Calculated properties

Crystal, Case, Method, Remark, Result
"bare cubic TaN(100), distorted", "surface Ta atom (bonded to 5 N, and to Si of the adsorbate; 0.5 Å below the adsorbate-free surface's top heavy atom) beside intact adsorbed SiHCl3, coverage 0.65 per nm²", r2SCAN ΔSCF on r2SCAN+rVV10 geometries, "its lab check passed, but had no case like this; the thin slab distorts; the surface is metastable, as it has a lower form; partly dissociated, with a bond stretched by over 18%; the slab is probably too thin, so it may be 0.4 eV off; its calibration, in a metal, may not carry over; at best metastable, as a reacted form is lower", "Ta 4f7/2 binding energy (referenced to the Fermi level, calibrated to one measured line) 23.72 eV"
Ta(110) (clean surface), "surface Ta atom (bonded to H and 10 Ta, and to As of the adsorbate; 0.1 Å above the adsorbate-free surface's top heavy atom; one of 2 alike) beside reacted AsH3 (split into As (on Ta) and 3 × H (on Ta)), adsorbed at an areal density of 0.81/nm²", r2SCAN ΔSCF on r2SCAN+rVV10 geometries, "its lab check passed, but had no case like this; other products may be lower", "Ta 4f7/2 binding energy (referenced to the Fermi level, calibrated to one measured line) 21.99 eV; Ta 4f7/2 binding energy shift relative to the substrate peak 0.42 eV; Ta 4f7/2 core-level shift excluding final-state screening, relative to the same line of the substrate 0.44 eV; Ta 4f7/2 XPS shift due to final-state effects, measured from the substrate's own peak -0.02 eV"